Calculated properties

Ru(0001) with adsorbed CH2C(C)C(C)CO | rev-vdW-DF2 | total net Bader charge summed over the adsorbate atoms: -1.23 e | work function shift on adsorption at 1 adsorbate per 1.02 nm²: -0.09 eV | top harmonic vibrational frequency of the adsorbed species: 3118 1/cm
an isolated pair of neutral Se and Sn atoms, lowest electronic state found, relative to the separate atoms | scalar-relativistic ωB97M-V (remark: not checked against measurements) | V(r = 0.7 Å): 835.4 eV | V(r = 0.8 Å): 510.8 eV | V(r = 0.9 Å): 311.4 eV | V(r = 1 Å): 192.6 eV | V(r = 1.1 Å): 121.9 eV | V(r = 1.2 Å): 78.41 eV
bare m-ZrO2(-111) surface, surface O atom (bonded to 2 Zr, and to Mo of the adsorbate; 0.2 Å above the adsorbate-free surface's top heavy atom) beside the adsorbed product of the step MoO2Cl2 → MoO2Cl* + Cl*, surface coverage 0.75 nm⁻² | r2SCAN ΔSCF on r2SCAN+rVV10 geometries (remark: its lab check passed, but had no case like this; the product may have lower forms) | O 1s BE (vs. E_vac of the adsorbate-free surface, one-point calibration to experiment): 536.19 eV | oxygen 1s core-electron binding energy shift (ΔCEBE) from the same level in the substrate: 1.05 eV | O 1s initial-state shift vs. the substrate line: 1.17 eV | O 1s XPS shift due to final-state effects, measured from the substrate's own peak: -0.12 eV
non-crystalline In–Ga–Zn oxide with [In]:[Ga]:[Zn] = 2:2:1, Ga atom (bonded to 5 O at 1.82 to 2.23 Å), no defects, quench #7 | HSE06 on r2SCAN geometries (remark: such values missed their lab check; a learned potential made the glass) | ⁷¹Ga QCC (C_Q): -29.4 MHz
one added water molecule (whole or as two hydroxyls) in amorphous Ga-Zn oxide (Ga:Zn = 1:1), at a site beside a void where it rests at charge 0 as two hydroxyls, with O bonded to Zn at 1.93 Å, Zn at 2.00 Å, Zn at 2.10 Å, and O bonded to Zn at 1.90 Å, Fermi level at the conduction band minimum, against water vapour | HSE06 hybrid DFT (remark: a learned potential made the glass; not checked against measurements, and a related check on crystals missed; without dispersion; one site in one model) | defect formation energy E^f[X^q] for q = 0: -0.47 eV
otherwise clean Si(001)-2×1 with one Sb atom substituted at the nearest equivalent top-layer site that is not bonded to the site, reaction H* + H* → H2(g) (recombinative desorption) at the two atoms of one dimer (Si-H and Si-H), surface cell area 2.36 nm² | RPBE//r2SCAN+rVV10 (remark: not checked against measurements) | ΔE to the non-interacting products (reaction energy): 1.72 eV | E_rxn, adsorbed final state, no desorption: 1.75 eV | desorption energy of the gaseous product: -0.03 eV
monoclinic Ga2O3, Fe substituting for Ga (FeGa), octahedral Ga position, charge q = 0, spin moment 5 μB, defect density 1e20 cm⁻³, isotropic average | r2SCAN + T-matrix and Boltzmann transport (remark: this method missed its lab check; leaves out scattering by the defect's spin or reorientation; the change in the bonds probably reaches beyond the atoms calculated) | 200 K lattice thermal conductivity: 31.6 W/mK | 400 K lattice thermal conductivity: 13.3 W/mK | 600 K lattice thermal conductivity: 8.55 W/mK
isolated Y adatom on an unsupported InSe monolayer | HSE06 hybrid DFT (remark: the same atoms are lower as another defect; such sites, shapes and spins missed their lab check) | M_tot (spin only, q = +2): 1 μ_B | Y–Se bond length to the nearest neighbor (q = +2): 2.77 Å | perpendicular height of the Y atom above the sheet's outermost atomic plane for q = +2: 1.47 Å | Bader charge of the Y atom in charge state +2: 1.49 e | M_tot (spin only, q = +1): 0.0 μ_B | Y–Se bond length to the nearest neighbor (q = +1): 2.71 Å
water-induced splitting of the Si–N linkage of Si(NH2)(OH)2-NHSiH3 (a molecular model of silicon nitride) in aqueous media, +3 explicit H2O, pure H2O, associative | r2SCAN-D4/SMD//B3LYP-D4 (remark: this method missed its lab check; ωB97M-V's Si-N barriers are far below those from measured etch rates) | activation free energy at 25 °C (largest rise from the reactants or any earlier minimum): 33.8 kJ mol⁻¹ | log10 of the per-bond transition state theory rate in s⁻¹ at 25 °C in pure H2O: 6.9
gaseous Al(CH2SiH2CH2SiH2OCH(CH3)2)(CH3)2 | ωB97X-D3(BJ) | μ: 4.27 D
acetylacetone (enol) adsorbed on θ-TaN(0001), with a full layer of NH in the places of the next N, 1.12 intact molecules per nm² | r2SCAN+rVV10 (remark: not checked against measurements; an idealized termination) | electronic adsorption energy ΔE_ads, exothermic negative: -0.65 eV
CO/a-InGaZnO4 with 6.9 surface OH groups per nm², 0.86 intact molecules per nm² | RPBE-D3//r2SCAN+rVV10 (remark: not checked against measurements; one small patch, and a learned potential made the glass; the surface is metastable, as it has a lower form; at best metastable, as a reacted form is lower in r2SCAN+rVV10; a bond of the surface opens) | electronic adsorption energy ΔE_ads, exothermic negative: -0.23 eV
gaseous WO2(OEt)2, name: diethoxodioxotungsten | B2GP-PLYP-D3(BJ)//ωB97X-D3(BJ) (remark: not checked against measurements) | IE_ad: 9.94 eV | adiabatic EA: 0.67 eV | vertical detachment energy of the anion: 1.83 eV
N2_i molecule in a-In-Ga-Zn-O at an In:Ga:Zn atomic ratio of 2:1:1, EF = EC, N2 gas reference | HISS (remark: a learned potential made the glass; not checked against measurements; without dispersion) | site-to-site spread (1σ) in formation energy next to voids for charge state 0: 0.65 eV
bare Mo(110), adsorbed product of the step TiCl2* → TiCl* + Cl* (earlier: TiCl4 dissociates at its bond to Cl, then the fragment gives Cl to the face), coverage 0.89 per nm² | r2SCAN on r2SCAN+rVV10 geometries (remark: the product may have lower forms) | work function with the adsorbate present: 4.12 eV
(11-20) slab in vacuum with 5 cation layers cleaved from bulk wurtzite GaN (space group P6_3mc), clean slab | r2SCAN+rVV10 (remark: not checked against measurements) | ratio of mid-film to bulk polar displacement along the bulk polar direction: 103 % | mid-film cation–anion polar displacement (in-plane magnitude): 0.661 Å | absolute value of the out-of-plane polar displacement u_OOP (cations relative to anions, slab centre): 0.000 Å
amorphous SiO2 with 4.1 OH/nm², reaction O-H* + HfCl4 → O-HfCl3* + HCl at a full inhibitor layer of tris(dimethylamino)(methyl)silane (bound by SiMe(NMe2)3 + H* → SiC5H15N2* + C2H7N; 1.4 per nm²), less one molecule per cell,, 1.45 nm² supercell, gas pressure 10 Pa | transition-state theory on rev-vdW-DF2//r2SCAN+rVV10 (remark: not checked against measurements; one patch of a glass that a learned potential made; the slab has a lower form; with estimated vibrations) | Arrhenius activation energy Ea with the adsorbed state as initial state, T = 250 °C: 0.58 eV | base-10 logarithm of the unimolecular rate constant from the adsorbed state in s⁻¹ at 250 °C: 7.5 | log10 kr (reverse reaction, kr in s⁻¹) at 250 °C: 9.7 | Arrhenius activation energy for desorption of the gaseous product at 250 °C: 0.34 eV | common logarithm of k_des in s⁻¹ for the volatile product at 250 °C: 12.4 | log10 of the reactive sticking probability at 250 °C: 0.0
CoAl (Pm-3m), C in an interstitial position (C_i), CH4 and H2 partial pressures of 1 bar each, compound formation neglected | RPBE on rescaled r2SCAN geometries (remark: not checked against measurements; run without spin, though r2SCAN would give the crystal moments) | common logarithm of the equilibrium C-to-host atom ratio in solid solution at 100 °C: -53.9 | common logarithm of the equilibrium C-to-host atom ratio in solid solution at 400 °C: -27.5 | common logarithm of the equilibrium C-to-host atom ratio in solid solution at 800 °C: -15.1
dissociation of adsorbed SiCl2F into SiCl2* and F* on Si-terminated t-WSi2(112) (tetragonal) | harmonic transition-state theory on rev-vdW-DF2 (remark: this method missed its lab check on barriers) | decadic logarithm of the forward rate coefficient in s⁻¹ at 200 °C: 3.7 | decadic logarithm of the forward rate coefficient in s⁻¹ at 300 °C: 5.2 | decadic logarithm of the forward rate coefficient in s⁻¹ at 400 °C: 6.2 | log10 of the reverse rate coefficient in s⁻¹ per surface site at 300 °C, for unit coverages of the reacting species: 2.8
gas-phase dissociative ionization e⁻ + Si(NH2)(OMe) → Si(NH2) + OCH3⁺ (rearranged) + 2 e⁻ | ωB97M-V//ωB97X-D3(BJ) (remark: not checked against measurements) | 0 K thermochemical threshold energy: 11.80 eV
GaN (wurtzite), La content 16.7% of cation sites, (0001) thin film under +2% biaxial strain, one quasirandom Ga40La8N48 supercell, monodomain state | DFT-LDA (remark: not checked against measurements) | piezoelectric constant e33: 1.28 C m⁻² | piezoelectric constant e31: -0.43 C m⁻² | piezoelectric constant e15: -0.36 C m⁻² | effective e31 of a clamped film: -0.89 C m⁻²
4H-SiC (P63mc), F on C's site next to P on C's site, in its lowest form at each charge | r2SCAN meta-GGA (remark: not checked against measurements) | relaxation volume ΔV_rel of the 0 charge state: 17.4 Å³ | slope of the defect formation energy versus biaxial strain in the (001) plane (tensile positive) for charge state 0: -176 meV/% | strain sensitivity of the defect formation energy under [100] uniaxial tensile stress, signed minimum over orientations (q = 0): -178 meV/% | strain derivative of the defect formation energy for uniaxial stress along [100] (tensile strain positive), charge state 0, maximum over defect orientations: 3 meV/%
Li2AgAl (F-43m), r2SCAN-optimized geometry | HSE06 + Boltzmann transport with a constant mean free path (remark: not checked against measurements) | transverse Lorentz-force magnetoresistance Δρ/ρ (mean over three axes, B × MFP = 100 T nm): 0.48 % | transverse Lorentz-force magnetoresistance Δρ/ρ (mean over three axes, B × MFP = 1000 T nm): 17 % | longitudinal orbital MR ratio [ρ(B) − ρ(0)]/ρ(0) at Bℓ = 100 T nm, three-axis mean: 0.24 % | longitudinal orbital MR ratio [ρ(B) − ρ(0)]/ρ(0) at Bℓ = 1000 T nm, three-axis mean: 8.6 %
SiH2Cl2 adsorbed on Ni-terminated δ-Ni2Si(100) (axes b < a < c) precovered with 2.9 CH2CHCH2 per nm², 1.05 nm² surface supercell | rev-vdW-DF2 (remark: this method missed its lab check on clean surfaces; the layer rearranges into a higher form than its reference, and a lower one may exist; it may split as it lands) | change in adsorption energy relative to the clean surface (positive = weaker binding): 0.56 eV
ZnO, vacancy on the Zn sublattice (VZn), μ_tot(q = +1) = 3 μB, μ_tot(q = 0) = 2 μB | DD-r2SCAN (remark: the carrier changes its orbital on the way; such barriers missed their lab check, and real ones can be far lower) | nonradiative electron capture barrier in the Marcus approximation, charge state +1 before capture: 0.80 eV | Marcus barrier for valence-band hole capture by the 0 charge state: 0.00 eV
gas-phase ion-pair formation e⁻ + Rh(acac)(CO) → Rh(acac)⁻ + CO⁺ + e⁻, acac: acetylacetonato | r2SCAN-D4//ωB97X-D3(BJ) (remark: not checked against measurements; a ground state's spin is unsure) | 0 K thermochemical threshold energy: 15.78 eV
SiHOH(a) → OH(a) + SiH(a) at the Si-terminated MoSi2(112) surface, tetragonal polymorph | rev-vdW-DF2 (remark: this method missed its lab check) | energy barrier for the surface reaction from the adsorbed initial state: 0.38 eV
Ti(CH3C(CH3)O) adsorbed on Si-terminated C54-TiSi2(111) | rev-vdW-DF2 | total net Bader charge summed over the adsorbate atoms: 0.67 e | work function shift on adsorption at 1 adsorbate per 1.36 nm²: -0.22 eV | top harmonic vibrational frequency of the adsorbed species: 3024 1/cm
addition OsO4(g) + NH3(g) → OsO3(NH2)(OH)(g) | transition-state theory with Eckart tunneling on PW6B95-D3(BJ)//ωB97X-D3(BJ) (remark: not checked against measurements; may be far slower at low pressure) | log₁₀[k∞(100 °C)/(cm³ molec⁻¹ s⁻¹)]: -30.7 | log₁₀[k∞(200 °C)/(cm³ molec⁻¹ s⁻¹)]: -27.0 | log₁₀[k∞(300 °C)/(cm³ molec⁻¹ s⁻¹)]: -24.5 | log₁₀[k∞(400 °C)/(cm³ molec⁻¹ s⁻¹)]: -22.7
rutile-type TiO2 with 1 substitutional La on the Ti sublattice and 1 interstitial H per 16-formula-unit cell, most stable configuration found, cell and ions fully relaxed, P1 symmetry, ideal rutile axes (a ≤ b) | DFT (PBEsol) (remark: the same calculation in PBEsol on the r2SCAN+rVV10 structure missed its lab check; the rutile cell is partly reconstructed; the rutile cell can't hold a distortion that may lower it) | ε∞ along a: 6.76 | bb component of the electronic dielectric tensor: 6.75 | optical dielectric constant along the c axis: 7.86
CsCl-type RuAl(110)–N–CsCl-type RuAl(110) junction with 7.9 N atoms per nm², layers listed bottom to top, close-packed directions aligned | LAK + Landauer transport (remark: the same calculation in r2SCAN missed its lab check on sharp joins of pure metals; an idealized interface; a lower structure may exist) | ASR (area-specific resistance): 1.78 fΩ m² | average reflection probability R: 70.6 % | G/A (Landauer): 0.3979 ×10¹⁵ S/m²
β-Si3N4(0001) with 6.0 OH and 6.0 NH per nm², carrying the product of O-H* + MoO2(acac)2 → O-MoO2(acac)* + Hacac, reaction MoO2(acac)* + H2 → MoHO2* + Hacac, 1.50 nm² cell | r2SCAN+rVV10 (remark: the slab has a lower form) | length of the new Mo-H bond in the product: 1.72 Å